Formula; Space group; System; Theory; Remark; Result
freestanding HfO2 membrane with (011) faces and 8 cation layers, derived from the monoclinic P21/c polymorph; -; O → 2 F substitution, 1 per 37 Å² on each side; r2SCAN+rVV10; not checked against measurements; "cation interlayer distance d_1,2, counted from the surface and averaged over the two sides of the slab 1.412 Å; cation interlayer distance d_2,3, counted from the surface and averaged over the two sides of the slab 2.198 Å; cation interlayer distance d_3,4, counted from the surface and averaged over the two sides of the slab 1.505 Å; cation interlayer distance d_4,5, counted from the surface and averaged over the two sides of the slab 2.158 Å"
excess La atom dissolved in fluorosilicate glass (SiOF) at 7% F; -; charge 0 e, most stable site in each amorphous cell, cell-averaged; r2SCAN meta-GGA; the glass is a bond-switching model; "Bader charge on the La atom 1.97 e; net magnetic moment (spin) 1 μB"
chlorine-covered rutile TiO2(110) with 2.6 on-top and 2.6 bridge-site Cl atoms per nm²; -; etch step *TiCl2 + HCl(g) → *TiCl2-Cl + H (on 1 O) (HCl splitting its H-Cl bond), reactant geometry around one Ti of the site: r(Ti-O) = 1.83, 1.84, 1.96, 2.01 Å, r(Ti-Cl) = 2.47, 2.50 Å, in-plane cell area 1.15 nm²; rev-vdW-DF2//r2SCAN+rVV10; "not checked against measurements; a higher saddle may lie on the way; includes the strain of a crowded layer; other bonds change too; sensitive to the slab's thickness; the product isn't quite the equation's; the saddle covers only a later part of the step; the saddle covers only part of the step"; reverse barrier 0.75 eV
baddeleyite (ZrO2); -; oxygen divacancy, charge -1, spin 1/2, on the O site with 4 Zr at a mean 2.21 Å and the O site with 4 Zr at a mean 2.21 Å, about Ci symmetry, nucleus: Zr with 7 O at 2.03 to 2.29 Å, 3.93 Å from the atom with the most spin, mean of 2 alike; r2SCAN on HSE06 geometries; "hardly checked against measurements for such a metal; much of the isotropic part may be the PAW potential's error; the isotropic part is numerically unsure by about 3 MHz; the orbital term is left out, and may be large; the isotropic part lacks core polarization; in a test radical the isotropic part was over 25% off the all-electron value"; isotropic ⁹¹Zr HFCC -2.41 MHz
HfO2 with the monoclinic P21/c structure, Ca acceptors on 3.12% of the cation sublattice, O-site vacancies (1.56%) providing charge compensation; -; lattice-matched to the polar phase's (001) plane under -2% biaxial strain, own minimum-energy orientation, cation disorder from a single Hf31CaO63 SQS; r2SCAN meta-GGA; not checked against measurements; energy above the polar Pca2_1 film -42.7 meV per formula unit
clean α-Al2O3(0001); -; reaction Al(HCOO)2* + HCOOH(g) → Al(HCOO)3* + H* (on O) at a top Al atom (originally bonded to 3 O), surface area of 1.37 nm² per cell; HSE06-D3(BJ)//r2SCAN+rVV10; not checked against measurements; reaction energy of ligand uptake -2.11 eV
adsorbed CH2CHC on Ir(111); -; -; optB88-vdW//rev-vdW-DF2; the same calculation in rev-vdW-DF2 missed its lab check; ΔE_f [CH4(g)/H2(g) reference] 2.41 eV
RuSb; Pnma, orthorhombic; -; GGA-PBEsol; not checked against measurements; "(ρ₀λ)_a, constant mean free path 16.3 ×10⁻¹⁶ Ω m²; product of bulk resistivity and electron mean free path for current along b, with constant mean free path 8.46 ×10⁻¹⁶ Ω m²; ρλ along the c axis at constant λ 13.4 ×10⁻¹⁶ Ω m²; orientation-averaged ρ₀λ figure of merit in the constant-mean-free-path approximation 11.8 ×10⁻¹⁶ Ω m²"
β-Si3N4; P63/m, hexagonal; substitutional Sc on the Si site; r2SCAN with HSE06 band edges + a polaron self-interaction correction; "less sure for a partly filled d or f shell; the host's gap may be too narrow; this method missed its lab check"; "E(0/-) - E_VBM 0.95 eV; E_CBM - E(0/-) 4.82 eV"
isolated neutral Rb–W atom pair; -; most stable electronic state found, E = 0 for the dissociated atoms; scalar-relativistic ωB97M-V; "not checked against measurements; lacks spin-orbit coupling, which matters here"; "E_int at R = 1.8 Å 8.739 eV; E_int at R = 2 Å 3.805 eV; E_int at R = 2.2 Å 1.441 eV; E_int at R = 2.4 Å 0.168 eV; E_int at R = 2.6 Å -0.585 eV; E_int at R = 2.8 Å -1.027 eV"
gas-phase dissociation TiCl2(NEt2)⁺ (rearranged) → TiCl(NEt2) + Cl⁺; -; -; ωB97M-V//ωB97X-D3(BJ); not checked against measurements; energy of dissociation at 0 K 10.30 eV
electron-impact ion-pair formation from gas-phase Ru(CO)2(N2) producing Ru(CO)(N2)⁻ and CO⁺; -; -; PBE0-D3(BJ)//ωB97X-D3(BJ); not checked against measurements; thermodynamic energy threshold E_thr at 0 K 14.54 eV
amorphous mixed oxide of indium, gallium and zinc in the atomic proportions 1:1:4; -; "Zn atom (bonded to 3 O and 1 H; to 4 O without the defect; 1.75 Å from the defect) at an O vacancy holding one H (charge +1; as H on metal; the missing O was bonded to 1 Ga and 3 Zn; nearest metals Ga at 1.7 Å, Zn at 1.9 Å, Zn at 2.5 Å, Zn at 2.6 Å and Zn at 3.2 Å)"; LAK on r2SCAN geometries; "such values missed their lab check; a learned potential made the glass; includes a lasting rearrangement of the glass"; ⁶⁷Zn NQCC (C_Q) -30.8 MHz
clean Ga-adatom GaN(0001)-(2×2) surface; -; "reaction NH3(g) → NH2* + H* (dissociative adsorption; NH2 goes to the Ga rest atom and H to the Ga adatom) at an adatom and the nearest rest atom (bare Ga and bare Ga), A = 1.05 nm² per surface cell"; rev-vdW-DF2//r2SCAN+rVV10; not checked against measurements; "reactant adsorption energy (negative if bound) -1.60 eV; reaction energy with the separated reactants as the zero of energy, to the product -1.13 eV"
lanthanum interstitial in amorphous Ta2O5; -; in charge state +3, E_F = (E_VBM + E_CBM)/2, averaged over the most favourable site per cell; HSE06 on r2SCAN geometries; "not checked against measurements; a learned potential made the glass; the glass settled further in some cells"; solution energy referenced to the isolated La atom -12.01 eV
a-BN (sp²); -; reaction B-N + NH3 → B-NH2 + H-N of one molecule with one B-N bond, at a typical 1.46 Å bond making B–N–B angles of 106° and 128°, target B bonded to 3 N, leaving N to 3 B; PBE0-D3(BJ) on r2SCAN+rVV10 geometries; "barely checked against measurements; the glass is a bond-switching model; other bonds change too; probably about 0.2 eV too low, to judge by coupled cluster on molecules; the highest of 2 saddles; the molecule is no longer intact at the start"; activation energy relative to the molecule's lowest-energy state next to the bond 1.87 eV